DFT results

Q: What does optB86b-vdW give for a 4-layer stack of WSe2 in AbA BaB AcA CaC stacking (sites lettered from the bottom, anions in capitals) (remark: not checked against measurements)?
A: The interplanar spacing across the van der Waals gap between layers 1 and 2 from the bottom is 3.189 Å, the interplanar spacing across the van der Waals gap between layers 2 and 3 from the bottom is 3.200 Å and the interplanar spacing across the van der Waals gap between layers 3 and 4 from the bottom is 3.189 Å.

Task: estimate the hybrid DFT (HSE06) result for Li replacing Zn (Li_Zn) in GaInO4Zn [No. 10] (cation-ordered cell, M = 1 μB at charge 0, M = 0 μB at charge -1) (remark: the carrier changes its orbital on the way; from an extrapolated curve; such barriers missed their lab check, and real ones can be far lower).
Answer: activation barrier for capture of an electron at charge 0, Marcus model 0.22 eV, hole capture barrier Eb (classical, CCD, initial charge state q = -1) 0.10 eV and ΔEb for h⁺ capture (Marcus), initial charge state -1 0.09 eV

Q: What does ωB97M-V//r²SCAN+rVV10 give for PCl3 adsorbed on dried amorphous SiO2 surface exposing strained Si sites (free OH density 1.4 nm⁻²) (supercell area of 1.45 nm²) (remark: not checked against measurements; one patch of a glass that a learned potential made; the slab has a lower form)?
A: The energy change on adsorption of the intact molecule (negative if bound) is -0.66 eV.

Q: What does r²SCAN-D4//PBE0-D3(BJ) give for the gas-phase reaction [SbI3]2 → 2 SbI3 (remark: not checked against measurements; the dimer is a loose pair)?
A: The 298 K dissociation enthalpy is 25.5 kJ/mol.

Q: What does ωB97M-V//ωB97X-D3(BJ) give for SnH3⁺ formation via neutral loss of SH from SnH3(SH)⁺ in the gas phase (remark: not checked against measurements)?
A: The E_diss at 0 K is 1.41 eV.

Task: estimate the RPBE result for Ir replacing Ru (Ir_Ru) in CsCl-type AlRu (remark: not checked against measurements).
Answer: trace of the relaxation volume tensor 0.0 Å^3, biaxial strain coefficient of the formation energy, (001) plane, tensile strain positive 0 meV/% and strain coefficient of the formation energy for uniaxial stress along [100], tension positive 0 meV/%

Q: What does ωB97M-V//PBE0-D3(BJ) give for the gas-phase reaction [Mo(NH2)4]2 → 2 Mo(NH2)4 (remark: not checked against measurements; the functionals disagree widely; spin-contaminated)?
A: The 298 K dissociation enthalpy is 168.5 kJ/mol, the ΔG (298 K, 1 bar) is 104 kJ/mol, the ΔG (500 K, 1 bar) is 60 kJ/mol and the ΔG (700 K, 1 bar) is 18 kJ/mol.

Task: estimate the DD-PBE0 on HSE06 geometries result for O on N's site next to interstitial H in wurtzite AlN [P63mc] (charge +1, spin 1/2, about Cs symmetry, nucleus: N with 4 Al at 1.89 to 1.92 Å and 1 H at 2.14 Å, 2.14 Å from the atom with the most spin) (remark: this charge is never the stable one).
Answer: a_iso(¹⁴N) 8.67 MHz, axial part b of the ¹⁴N hyperfine interaction (A∥ = a_iso + 2b) 2.94 MHz, ¹⁴N NQCC 0.21 MHz and Voronoi spin population of the atom 0.051 electrons

Q: What does ωB97M-V//ωB97X-D3(BJ) give for gaseous CF3CCF3 (remark: not checked against measurements)?
A: The EA (adiabatic) is 3.12 eV.

Task: estimate the binary-encounter-Bethe (BEB) theory on Hartree-Fock orbitals with an ωB97M-V threshold result for gaseous MoCp2Me (name: bis(cyclopentadienyl)(methyl)molybdenum) (remark: not checked against measurements; Hartree-Fock's electronic state may differ from DFT's).
Answer: maximum total EI cross section 30.5 Å² and electron energy E_max at peak ionization cross section 72 eV

Task: estimate the HISS result for F on O's site in amorphous In-Ga-Zn oxide (In:Ga:Zn = 2:1:2) (at an O site originally bonded to Zn at 1.98 Å, In at 2.08 Å, In at 2.09 Å) (remark: a learned potential made the glass; not checked against measurements; one site in one model).
Answer: (+1/−1) CTL below the CBM -0.70 eV

Task: estimate the HSE06-D3(BJ)//r²SCAN+rVV10 result for the reaction GaCl* + F* + SiCl4(g) → GaCl2* + SiFCl3(g) at a top Ga atom (originally bonded to 3 N and 3 F) on GaN(0001), with three F for every four top Ga atoms (cell area 1.40 nm²) (remark: not checked against measurements; the polar slab has an unscreened field).
Answer: ligand uptake energy (negative = exothermic) -0.99 eV

Q: What does RPBE ΔSCF on r²SCAN+rVV10 geometries give for an N atom (bonded to 2 C and Zr, and to Mo of the surface; one of 3 alike) of intact adsorbed Zr(NMe2)4 on clean Mo(110) (0.89 nm⁻² coverage) (remark: its lab check passed, but had no case like this)?
A: The N 1s core-electron binding energy (CEBE) from EF on a scale anchored to one measured line is 398.65 eV.

Q: What does optB88-vdW//r²SCAN+rVV10 give for the reaction MoO2Br2 → MoO2Br2* (in which the surface's Si-N bond parts) at a full inhibitor layer of acetylacetone (enol) (bound by Hacac + NH2* → C5H7O2* + NH3; 3.4 per nm²), less one molecule per cell, on amorphous Si3N4 film surface with NH2 and NH site densities of 4.3 and 4.3 nm⁻², respectively (supercell area of 1.16 nm²) (remark: not checked against measurements; an unconfirmed saddle; its edge-sharing tetrahedra may be unusually reactive; one patch of a glass that a learned potential made; the slab has a lower form)?
A: The apparent barrier (transition state vs. separated reactants) is 0.92 eV, the Ea from the adsorbed state is 1.96 eV and the ΔETS = ETS(with inhibitor) − ETS(without inhibitor), best site on each surface is 1.20 eV.

Task: estimate the transition-state theory on optB88-vdW//r²SCAN+rVV10 (no better than guessing on published processes) result for the initial uptake of SiH2I2 after the inhibitor (dimethylamino)trimethylsilane (100 Pa; a full layer wherever it stays) on bare W(110) versus amorphous Si3N4 with surface densities of 4.3 nm⁻² NH2 and 4.3 nm⁻² NH (precursor partial pressure 10 Pa) (remark: r2SCAN+rVV10 missed its lab check on sticking probabilities; first steps on ideal surfaces, not a film's selectivity; one patch of a glass that a learned potential made; the slab has a lower form; this approach missed its lab check on selectivity; uptake on W(110) is rough).
Answer: log10(R_W(110)/R_Si3N4) for uptake at 550 °C 2.7

Q: What does harmonic transition-state theory on rev-vdW-DF2 give for the reaction Ir(acac)(CO)2* + H* → Ir(CO)2* + Hacac* on Ir(211) (Hacac: acetylacetone (enol), acac: acetylacetonate) (remark: this method missed its lab check on barriers)?
A: The log10 of the forward rate constant in site⁻¹ s⁻¹ at 200 °C and unit coverages is -6.4, the log10 of the forward rate constant in site⁻¹ s⁻¹ at 300 °C and unit coverages is -2.9, the log10 of the forward rate constant in site⁻¹ s⁻¹ at 400 °C and unit coverages is -0.5 and the log10 of the backward rate constant in site⁻¹ s⁻¹ at 300 °C and unit coverages is -2.3.